{"formula": "α-cristobalite SiO2(101) with 4.9 single silanols per nm²", "case": "reaction O-SiMe3* + MgCp2 → O-Mg(C5H5)* + Si(C5H5)Me3 (inhibitor's displacement; following O-H* + SiMe3(NMe2) → O-SiMe3* + HNMe2; the grafted Si is bonded to one O of the surface), 1.63 nm² cell", "xc": "r2SCAN+rVV10", "QTAIM (Bader) charge of the reacting O atom at the transition state [e]": -1.67, "QTAIM (Bader) charge of the reacting Si atom at the transition state [e]": 2.83, "QTAIM (Bader) charge of the reacting Mg atom at the transition state [e]": 1.74, "QTAIM (Bader) charge of the reacting C atom at the transition state [e]": -0.36}
{"formula": "amorphous Si3N4 with 4.3 NH2 and 4.3 NH per nm²", "case": "reaction Mo(CO)6 → Mo(CO)5* + CO at a full inhibitor layer of butanoic acid (bound by nPrCOOH + NH2* → C4H7O2* + NH3; 4.3 per nm²), less one molecule per cell,, 1.16 nm² cell", "xc": "HSE06-D3(BJ)//r2SCAN+rVV10", "remark": "not checked against measurements; its edge-sharing tetrahedra may be unusually reactive; one patch of a glass that a learned potential made; the separated products may be too high; the slab has a lower form", "ΔE_rxn (separated reactants → separated products) [eV]": 0.93}
{"formula": "amorphous InGaZnO_x (In/Ga/Zn molar ratio 2/1/2)", "case": "O atom (neighbours Zn at 1.95 Å (which has 3 O), Zn at 1.99 Å (4 O), In at 2.07 Å (4 O); 2.84 Å from the defect) at an O vacancy holding one H (charge +1; as H on metal; the missing O was bonded to 1 In, 1 Ga and 2 Zn; nearest metals Zn at 2.0 Å, Zn at 2.0 Å, Ga at 2.2 Å, In at 2.9 Å and Zn at 3.1 Å)", "xc": "r2SCAN ΔSCF", "remark": "not checked against measurements; a learned potential made the glass; includes a lasting rearrangement of the glass; without the cell's charged background, about 0.2 eV higher per unit of positive charge", "ΔBE(O 1s) relative to the O mean in the defect-free film [eV]": 0.32}
{"formula": "Si", "sg": "Fd-3m", "case": "interstitial O at the intrinsic stacking fault on (111), charge 0, relative to its lowest site in the bulk", "xc": "r2SCAN (VASP)", "remark": "not checked against measurements", "site energy ΔE for 2-fold Si coordination, 0.0 Å from the central plane of the planar defect [eV]": -0.020, "site energy ΔE for 2-fold Si coordination, 1.6 Å from the central plane of the planar defect [eV]": -0.013, "site energy ΔE for 2-fold Si coordination, 3.0 Å from the central plane of the planar defect [eV]": -0.014}
{"formula": "freestanding ZrO₂ membrane with (001) faces and 3 cation layers, derived from the polar oIII polymorph (Pca2_1)", "case": "P along [001], double-sided H₂O adsorption (2 per face) with 1 H⁺ removed at P+ and re-adsorbed at P−, all per 27 Å² cell", "xc": "HSE06 on r2SCAN+rVV10 geometries", "remark": "not checked against measurements; sensitive to the arrangement of H", "vacuum level of the positively polarized surface relative to the negatively polarized surface [eV]": 0.38}
{"formula": "CHCHCHC(CH)CHC on CO-precovered Rh(111) (4.0 CO/nm²)", "case": "slab area 1.01 × 10⁻¹⁴ cm² per cell", "xc": "rev-vdW-DF2", "remark": "this method missed its lab check on clean surfaces", "ΔE_form (ref. CH₄(g) and H₂(g)) [eV]": 6.52, "adsorption energy difference from the bare surface (positive if weaker) [eV]": -0.08}
{"formula": "second intermediate in the aqueous cleavage of the Si-Si bond of Si(SiH3)F2-SiH3 (a cluster model of silicon) by NH3", "case": "3 further explicit waters, etchant at 1 mol/L, associative path; at this point: with the bond broken and a new group on the center", "xc": "B3LYP-D4/C-PCM", "length of the Si–Si bond to the leaving group [Å]": 5.380}
{"formula": "amorphous HfO₂ with 6.7×10¹⁴ F atoms/cm²", "case": "reaction Hf(OCH3)2* + F* + CH3OH(g) → Hf(OCH3)3* + HF(g) at a top Hf atom (originally bonded to 5 F and 1 O), periodic surface cell, 1.19 nm² in area", "xc": "r2SCAN+rVV10", "remark": "not checked against measurements; one patch of a glass that a learned potential made; the surface is metastable, as it has a lower form", "reaction energy of the ligand's uptake [eV]": 0.32}